When rhombohedral Al4C3 is calculated with PBE0, the calculated least direct gap is 3.59 eV, the density is 2.99 g/cm³ and the energy above competing phases is -192 meV/atom. As measured, it has a density of 2.99 g/cm³ (specific gravity).
When CoTcGe4 (space group #140) is calculated with Meep, on r2SCAN, the contrast of the mask's dense lines is 90.5 % and the mask's difference in best focus between two pitches is 10.1 nm.
We ran a photodiode's simulation (drift-diffusion, with HSE06's gap and AMSET on r2SCAN's bands) on AlCl3 (space group #12) and found that its bandwidth-efficiency product is 0.00 GHz and its quantum efficiency at 193 nm is 0.00 %.
When NbCuK2S4 (space group #70) is calculated with HSE06, the calculated band gap is 2.99 eV.
When Cu2SrBaO4 (space group #123) is calculated with r2SCAN+U, the formation energy is -1.92 eV/atom.
When Ag4LaSi2 (space group #65) is calculated with r²SCAN, the magnetic moment is 0.00 μB/atom.
We ran DD-r2SCANH with spin-orbit coupling on Zn2CdMg2Te5 (space group #119) and found that its calculated band gap is 2.42 eV.
We ran r²SCAN on K3OI (space group #221) and found that its shear modulus is 15 GPa and its Young's modulus is 36 GPa.
When Sm3MnGaS7 (space group P63) is calculated with r²SCAN (remark: without scattering by spins), the lattice thermal conductivity along a at 300 K by the Boltzmann equation in r2SCAN is 1.51 W/(m K), the lattice thermal conductivity along b at 300 K by the Boltzmann equation in r2SCAN is 1.51 W/(m K), the lattice thermal conductivity along c at 300 K by the Boltzmann equation in r2SCAN is 2.39 W/(m K), the mean lattice thermal conductivity with one isotope of each element at 300 K by the Boltzmann equation in r2SCAN is 1.83 W/(m K) and the lattice thermal conductivity in its best direction at 300 K by the Boltzmann equation in r2SCAN is 2.39 W/(m K).
When the (221) facet of Pt3Fe13 (space group #221) is calculated with r²SCAN, the surface energy is 2.42 J/m2.
We ran r²SCAN on the (010) facet of rankinite (Ca3Si2O7) and found that its ionization potential is 5.08 eV.
When Zn2GeS4 (space group #121) is calculated with HSEsol, the calculated least direct gap is 3.64 eV, the calculated band gap with spin-orbit coupling is 3.62 eV, the density is 3.78 g/cm³ and the energy above competing phases is 9 meV/atom.
When W3Nb (space group #225) is calculated with the bands' velocities (r2SCAN, with PBEsol's spin-orbit correction), the plasma energy in r2SCAN, with any correction for spin-orbit coupling is 6.78 eV.
We ran r²SCAN on Pr9Ga4 (space group I4/m) and found that its formation energy is -0.44 eV/atom.
When Ag2GeTeS2 (space group Imm2) is calculated with r2SCAN, harmonic, the lowest optical phonon at Γ (negative if imaginary) by r2SCAN is 29 cm⁻¹, the highest phonon at Γ without the LO shift by r2SCAN is 393 cm⁻¹, the lowest phonon among the waves that double the cell (negative if imaginary) by r2SCAN is 12 cm⁻¹, the most imaginary phonon (negative, or 0 if there is none) by r2SCAN is 0 cm⁻¹, the top of the phonon spectrum by r2SCAN is 413 cm⁻¹ and the mean phonon frequency by r2SCAN is 153 cm⁻¹.
When AlCdON (space group #26) is calculated with r²SCAN, the density is 5.52 g/cm³, the energy above competing phases is 173 meV/atom and the cohesive energy is 4.55 eV/atom.
When laffittite (HgAgAsS3) is calculated with r2SCAN+rVV10, the magnetic moment is 0.00 μB/atom.
We ran r2SCAN+rVV10 on the (114) surface of YPt7Si2 (space group I4/mmm) and found that its surface energy is 2.11 J/m2.
When the (110) facet of Sr2As2O7 (space group #12) is calculated with r²SCAN, the ionization potential is 6.34 eV.
When GaGe2Sb (space group #122) (temperature: 300) is calculated with HSE06 (remark: k-mesh untested), the lattice thermal conductivity in its best direction at 300 K by the Boltzmann equation in HSE06 is 22.83 W/(m K), the mean lattice thermal conductivity with one isotope of each element at 300 K by the Boltzmann equation in HSE06 is 23.09 W/(m K), the lattice thermal conductivity along a at 300 K by the Boltzmann equation in HSE06 is 22.83 W/(m K), the lattice thermal conductivity along b at 300 K by the Boltzmann equation in HSE06 is 22.83 W/(m K) and the lattice thermal conductivity along c at 300 K by the Boltzmann equation in HSE06 is 20.81 W/(m K).
We ran isotropic Eliashberg theory in r2SCAN on Ga3Rh2Sr (space group #63) and found that its superconducting temperature by isotropic Eliashberg theory is 0.1 K.
We ran r2SCAN+U on AlFeSr2O6 (space group #123) and found that its volume is 11.1 Å³/atom.
We ran HSE06 on NiMg3O4 (space group #221) and found that its calculated least direct gap is 5.49 eV.
We ran r²SCAN on Mg2CdZn2Se5 (space group Imm2) and found that its shear modulus is 21 GPa and its Young's modulus is 56 GPa.